Calculated properties

AlO4W(100) slab [Cmmm], 15.9-Å-thick slab by DFT-r2SCAN (remark: doubtful) -> work function 7.11 eV